At the DFT-r2SCAN level, Pt2RhNb [P4/mmm, No. 123] shows an electrons per atom (filled shells, Nb 4d) of 4.0, a band centre from the Fermi level (filled shells, Nb 4d) of -4.08 eV, an electrons per atom (filled shells, Rh 4d) of 8.3, a band centre from the Fermi level (filled shells, Rh 4d) of -3.23 eV, an electrons per atom (filled shells, Pt 5d) of 8.9 and a band centre from the Fermi level (filled shells, Pt 5d) of -4.38 eV. At the DFT-r2SCAN level, Rh2Zr2Hf3 [C2/m, No. 12] shows an electrons per atom (filled shells, Hf 5d) of 2.9, a band centre from the Fermi level (filled shells, Hf 5d) of -2.13 eV, an electrons per atom (filled shells, Zr 4d) of 3.0, a band centre from the Fermi level (filled shells, Zr 4d) of -1.54 eV, an electrons per atom (filled shells, Rh 4d) of 8.3 and a band centre from the Fermi level (filled shells, Rh 4d) of -3.36 eV. At the DFT-r2SCAN level, MnNbTi4 [C2/m, No. 12] shows an electrons per atom (filled shells, Ti 3d) of 2.9, a band centre from the Fermi level (filled shells, Ti 3d) of -1.46 eV, an electrons per atom (filled shells, Nb 4d) of 4.5, a band centre from the Fermi level (filled shells, Nb 4d) of -1.81 eV, an electrons per atom (filled shells, Mn 3d) of 6.0 and a band centre from the Fermi level (filled shells, Mn 3d) of -1.42 eV. At the r2SCAN+U level, Sr2Pb2Cu2RuO8Cl [P4/mmm] shows an electrons per atom (filled shells, Ru 4d) of 5.6, a band centre from the valence band top (filled shells, Ru 4d) of -4.67 eV, an electrons per atom (filled shells, O 2p) of 5.1, a band centre from the valence band top (filled shells, O 2p) of -2.93 eV, an electrons per atom (filled shells, Cl 3p) of 5.5 and a band centre from the valence band top (filled shells, Cl 3p) of -2.28 eV.